DFT results

According to PBE0-D3(BJ), the gas-phase reaction HMe-amd → CH3NC(CH3)NCH2 + H2 (HMe-amd: N,N'-dimethylacetamidine) has an imaginary-mode wavenumber at the first-order saddle point, sign dropped of 1052 cm⁻¹, a d(C–H) at the transition state for the bond being cleaved of 1.705 Å, a d(N–H) at the transition state for the bond being cleaved of 1.559 Å and a forming H–H bond length in the transition state of 0.874 Å.
According to r2SCAN + dilute-defect thermodynamics, antisite silicon on the titanium sublattice in hexagonal Ti5Si3 (space group P63/mcm, No. 193) (site of multiplicity 6 and symmetry m2m) (remark: not checked against measurements; uses lower magnetic states in which it wasn't relaxed) has an apparent defect formation energy at 300 °C, stoichiometric composition of 4.34 eV, an Arrhenius formation energy at 300 °C in Si-rich material (0.2 at.% excess Si) of 1.78 eV and an Arrhenius formation energy at 300 °C in Ti-rich material (0.2 at.% excess Ti) of 5.95 eV.
According to rev-vdW-DF2, the band of the antisymmetric N-H stretch of weakly hydrogen-bonded NH2 bonded to Si (one mode per cell) at the reacting site after the step N-H* + SiMe2(NMe2)2 → N-SiMe(NMe2)2* + CH4 on (0001) face of beta-Si3N4 carrying 6.0 NH2 sites and 6.0 NH sites per nm² (1.5 nm² cell) (remark: such values missed their lab check in r2SCAN+rVV10; the product may have lower forms) has a wave number (harmonic) of 3472 cm⁻¹.
At the ωB97M-V//ωB97X-D3(BJ) level, the gas-phase dissociation GaMe2(NH2)⁺ → GaMe(NH2) + CH3⁺ (remark: not checked against measurements) shows a ΔE_diss(0 K) of 4.44 eV.
According to r²SCAN, W-doped In2O3 (Ia-3, 6.25% of In sites substituted, 1.9×10²¹ cm⁻³) (periodic array of neutral dopants, site beside 6 O, at the undoped r2SCAN lattice, site symmetry 2, no spin-orbit coupling) (remark: not checked against measurements; another form is close in energy, and other methods may prefer it) has a rigid-band EF − E_CBM of the pure host at equal electron concentration of 1.691 eV and an electronic density of states at EF from the undoped band structure, rigidly filled with the same number of conduction electrons of 2.4e+21 per eV per cm³.
At the r²SCAN level, interstitial H in amorphous In-Ga oxide (In:Ga = 1:5) (mean over O sites bonded to 2 In + 1 Ga) (remark: a learned potential made the glass; not checked against measurements) shows a ΔE relative to the O-site average, q = +1 of -0.14 eV.
According to ωB97M-V//ωB97X-D3(BJ), gaseous ScCl⁻ (anion of: scandium monochloride) has a spin multiplicity of the ground state of 2.
According to r²SCAN, an extra In atom in hydrogenated amorphous silicon nitride (SiN:H) with 20% H (mean over cells' lowest sites) (remark: not checked against measurements; the glass is a bond-switching model; the guest binds to a flaw of the glass in some cells) has a charge-state transition level (+3/+1) referenced to the VBM of 0.27 eV and a charge-state transition level (+1/0) referenced to the VBM of 2.64 eV.
At the harmonic transition-state theory on rev-vdW-DF2 level, the reaction SiHBr2* → SiBr2* + H* on Si-terminated Mo3Si(110) (remark: this method missed its lab check on barriers) shows a lg(k_fwd/s⁻¹) at 200 °C of 9.0, a lg(k_fwd/s⁻¹) at 300 °C of 9.7, a lg(k_fwd/s⁻¹) at 400 °C of 10.2 and a log10 of the reverse rate constant in s⁻¹ at 300 °C, per site at unit coverages of 11.6.
According to ωB97M-V//ωB97X-D3(BJ), the gas-phase dissociation RuI(CO)2 → Ru(CO)2 + I (remark: not checked against measurements) has a dissociation energy at 0 K of 2.81 eV.
According to GGA-PBEsol, a magnesium atom occupying an aluminum lattice site in trigonal Ni2Al3 (space group P-3m1, No. 164) (the 2d Al site) (remark: not checked against measurements) has a ΔEf relative to the most stable Mg site (Ni-rich limit set by E_f = 0 for a native defect) of 0.00 eV, a ΔEf relative to the most stable Mg site (Al-rich limit set by E_f = 0 for a native defect) of 0.40 eV and a ΔEf relative to the most stable Mg site (midpoint chemical potentials) of 0.09 eV.
According to r2SCAN+rVV10, atomic F adsorbed on fluorinated hexagonal La2O3(0001), with 15.0 F per nm² (coverage 0.83 per nm²) (remark: one of several forms of this termination; the surface is metastable, as it has a lower form; a bond of the surface opens) has a net Bader charge of the adsorbate of -0.80 e, a ΔE_vac on adsorption of -0.11 eV and a size of the Hirshfeld-partitioned spin moment on the adsorbed species of 0.00 μ_B.
At the rev-vdW-DF2//r2SCAN+rVV10 level, TiO2(110) (rutile, initially clean) + 3.5 HF(ads) per nm² (1.15 nm² cell) (remark: a rebuilt layer, which a real surface needn't reach; sensitive to the slab's thickness) shows a vacuum level offset between the modified and unmodified surfaces (modified minus unmodified), referenced to the bulk-like region of the slab of 0.03 eV.
According to rev-vdW-DF2, cyclo[C(C)CHCHCHCH]* → CHCHCHCHCC* on Mo(110) (remark: not checked against measurements) has a reaction energy with each species adsorbed separately of -0.55 eV.
At the ωB97M-V/SMD//B3LYP-D4 with no outer waters level, aqueous [B(C2O4)(OH)2]⁻ (tetrahedral, singlet, ligand bound by 2 carboxyl O; ligand, in any protonation state: oxalate) shows a B–O(carboxyl) Wiberg bond index of 0.60 and a Wiberg bond index (WBI) between B and the hydroxo ligand of 0.88.
According to r²SCAN, an O atom (bonded to 3 Ga and 1 Zn; 2.77 Å from the defect) at an O vacancy holding one H (charge -1; as H on metal; the missing O was bonded to 1 In and 2 Ga; nearest metals Ga at 1.5 Å, In at 1.6 Å, Ga at 2.3 Å, Ga at 3.3 Å and Zn at 3.6 Å) in amorphous In-Ga-Zn oxide (In:Ga:Zn = 1:4:1) (remark: not checked against measurements; a learned potential made the glass; metals trap two of the electrons, and in HSE06 such forms are almost never as stable as charge +1; without the cell's charged background, about 0.2 eV higher per unit of positive charge; with the core hole its sign may differ) has an initial-state O 1s core-level binding energy shift relative to the O average in the defect-free film of 0.42 eV and a defect-induced initial-state shift in the O 1s binding energy of the same atom of -0.16 eV.
According to GGA-PBEsol, the Σ51 (551)[1-10] symmetric tilt grain boundary in CsCl-type NiAl (remark: not checked against measurements; the cut leaves faces that lie above the crystal's plain ones; may depend on the cell's size) has a separation energy of 2.92 J/m2.
At the r²SCAN level, a free-standing [111] nanowire (d = 0.61 nm) of cubic Al3Sc (space group Pm-3m, No. 221) (12 atoms per repeat, as Al9Sc3, 300 K, current along the wire) (remark: not checked against measurements; magnetic here, unlike the bulk, perhaps spuriously; functionals differ widely on its moments; another spin state competes) shows a ballistic conductance of 1.56 G₀, a ballistic conductance normalised to cross-sectional area of 0.419 ×10¹⁵ S/m², an area-normalized ballistic conductance relative to bulk of 0.768, a ratio of electrical conductivity to that of the bulk for a common constant relaxation time of 0.441 and a G↑/(G↑ + G↓) in the ballistic limit (↑ = majority spin) of 35 %.
According to GGA-PBEsol, nickel cluster (n = 5) on a bare TiN(111) substrate with an titanium-terminated surface (lowest flat-lying form) (remark: includes a change of the slab's own moment; the slab's magnetism may be an artefact) has a d_min(Ni-Ni) in the cluster of 2.47 Å, a minimum distance to surface Ti atoms of 2.31 Å, a total Bader charge of the cluster of -3.23 e, a μ_spin(cluster), Hirshfeld of 0.0 μ_B and a binding energy of the cluster to the surface, relative to the free cluster in the same frozen geometry (positive if bound) of 16.29 eV.
At the ωB97M-V/SMD//B3LYP-D4 level, the second intermediate (IM2) in Si-N bond cleavage by H3PO4(aq) in silicon nitride modeled as the cluster Si(OH)2F-NHSiH3 (3 further explicit waters, etchant at 1 mol/L, associative path; at this point: adduct) shows a Si-N WBO (bond to leaving group) of 0.44, a central Si atomic charge (IAO) of 1.91 e and an IAO charge q(N) of the leaving atom of -0.94 e.
According to harmonic transition-state theory on optB88-vdW//rev-vdW-DF2, the reaction (CH3)2NNH2* → CH3N(CH2)NH2* + H* on Cu(111) (remark: the same calculation in rev-vdW-DF2 missed its lab check on barriers) has a lg(k_fwd/s⁻¹) at 200 °C of 1.9, a lg(k_fwd/s⁻¹) at 300 °C of 3.9, a lg(k_fwd/s⁻¹) at 400 °C of 5.3, a log10 of the reverse rate constant in s⁻¹ at 300 °C, per site at unit coverages of 9.2 and a log10 of the reactive sticking probability at 300 °C of -5.7.
At the GGA-PBEsol level, the band of the rock of CH3 bonded to N (mixed with the antisymmetric deformation of CH3 bonded to N; the highest in wavenumber of 3 such; one mode per cell) at the reacting site after the step SiMe3(NMe2) → SiMe3* + NMe2* on bare α-Al2O3(0001) (1.4 nm² cell) (remark: not checked against measurements; the product may have lower forms) shows an IR intensity per cell with the field normal to the surface of 28 km/mol.
At the r2SCAN+rVV10 level, monoclinic (P21/c) ZrO2 (clamped to the polar phase's (001) plane at +3% biaxial strain, in its own lowest orientation) (remark: not checked against measurements) shows a mean strain-clamped static permittivity, electronic plus ionic of 20.0, a strain-clamped static permittivity along the film normal, with both the long axis and the twofold axis in the plane of the film of 22.2, an average high-frequency dielectric constant ε∞ of 4.86, a lowest principal clamped static permittivity ε^S of 16.9, a second-largest principal static permittivity at constant strain of 21.0 and a maximum principal value of the clamped static dielectric tensor (constant strain) of 22.2.
According to rev-vdW-DF2, Al(CH3CH(CH2)CH3)F2 adsorbed on Al-terminated Al3Ta(110) has a shortest aluminum-aluminum bond from adsorbate to surface of 2.78 Å, a shortest Al–Ta bond length between adsorbate and surface of 2.83 Å, a shortest F–Al bond length between adsorbate and surface of 1.87 Å, an aluminum–carbon bond length in the adsorbate of 1.97 Å, a carbon–carbon bond length in the adsorbate of 1.53 Å and a maximum Al-F bond length within the adsorbate of 1.87 Å.
According to r2SCAN on r2SCAN+rVV10 geometries, a Cl atom (bonded to Hf; accepting an H bond from O; Cl-Hf 2.41 Å; one of 2 alike) of intact adsorbed HfCl4 on α-cristobalite SiO2(101) with 4.9 single silanols per nm² (coverage 0.61 per nm²) has a ground-state q_Bader(Cl) of -0.66 e, a Bader charge of Cl with the core hole (hole charge included) of 0.06 e and an increase in the adsorbate's Bader electron population with the core hole (an overestimate of the charge transfer) of 0.10.
At the LAK with a full core hole on r2SCAN geometries level, an O atom (neighbours Ga at 1.95 Å (which has 4 O), In at 2.10 Å (6 O), In at 2.12 Å (6 O); 3.27 Å from the defect) at an O vacancy (charge 0; the missing O was bonded to 1 Ga and 2 Zn; nearest metals Ga at 1.6 Å, Zn at 1.7 Å, Zn at 1.7 Å, Zn at 3.0 Å and Zn at 3.2 Å) in amorphous phase of In-Ga-Zn-O with 5:1:3 cation stoichiometry (1 eV broadening, energy scale calibrated to ZnO's measured peak) (remark: such values missed their lab check; a learned potential made the glass) shows an oxygen K-edge XAS onset (0.25 Mb cross-section threshold) of 531.65 eV, an O K-edge XAS centroid (528–548 eV) of 538.61 eV, an O K-edge XANES peak energy (peak 1 of 3) of 533.2 eV, an energy of the 2nd of 3 maxima in the oxygen K-edge X-ray absorption spectrum of 538.1 eV and an E_peak (O K-edge absorption, peak 3 of 3) of 545.5 eV.
According to PBE0-D4//rev-vdW-DF2, solid Dy(iPr-guan)3 (molecular crystal, space group P-1, 2 formula units per primitive cell) (remark: the same calculation in rev-vdW-DF2 missed its lab check on differences between like compounds; melting and decomposition are ignored; this method overstates metal-organics' vapor pressures, on average over tenfold) has a decimal logarithm of the saturated vapour pressure in Pa at 25 °C of -1.8, a decimal logarithm of the saturated vapour pressure in Pa at 150 °C of 4.2, a decimal logarithm of the saturated vapour pressure in Pa at 200 °C of 5.7, a decimal logarithm of the saturated vapour pressure in Pa at 250 °C of 6.9 and a sublimation temperature at 1 Torr vapor pressure of 370 K.
At the LC-ωPBE-D3(BJ)/SMD//B3LYP-D4 level, Si(OSiH3)3–OH + H2O (aqueous Si–O cleavage, SiO2 cluster model) (3 further explicit waters, in pure water, associative path) (remark: this method missed its lab check; the change with temperature is unreliable) shows a per-bond log10 TST rate (rate in s⁻¹) in water alone at T = 80 °C of -0.7 and a per-bond log10 TST rate (rate in s⁻¹) in water alone at T = 160 °C of 0.0.
At the r2SCAN+rVV10 level, antipolar ZrO2 (orthorhombic, Pbca, No. 61) with cation-site occupancies of 6.25% La and 3.12% Ti and a compensating O-site vacancy fraction of 1.56% (stress-free, one quasi-random Zr29La2TiO63 cell) shows a volume/cation of 34.13 Å3.
According to harmonic transition-state theory on optB88-vdW//rev-vdW-DF2, bond scission in adsorbed C2H4 yielding CH2CH* + H* on the Si/Ti-terminated (131) plane of the C54 polymorph of TiSi2 (Miller indices for a < b < c) (remark: the same calculation in rev-vdW-DF2 missed its lab check on barriers; the barrier may be too low, as DFT didn't follow the whole path) has a lg(k_fwd/s⁻¹) at 200 °C of 5.5, a lg(k_fwd/s⁻¹) at 300 °C of 6.9, a lg(k_fwd/s⁻¹) at 400 °C of 7.9, a log10 of the reverse rate constant in s⁻¹ at 300 °C, per site at unit coverages of 5.3 and a log10 of the reactive sticking probability at 300 °C of -0.1.
According to RPBE//rev-vdW-DF2, the reaction Ti(CH3CH(CH2)CH3)Br3* + H* → TiBr3* + CH3CH(CH3)CH3* on Al-terminated γ-TiAl(110) (remark: a much lower path may exist) has a barrier height from the separately adsorbed reactants of 1.06 eV.
According to ωB97M-V//ωB97X-D3(BJ), the gas-phase dissociative ionization e⁻ + SiH2F(NsBu2) → SiHF(NsBu2) + H⁺ + 2 e⁻ (remark: not checked against measurements) has a reaction threshold energy from thermochemistry at 0 K of 17.52 eV.